DFT results

Crystal  Symmetry  Functional  Volume [Å³ per atom]
BiSb3S2Se4  Pm  rVV10  27.6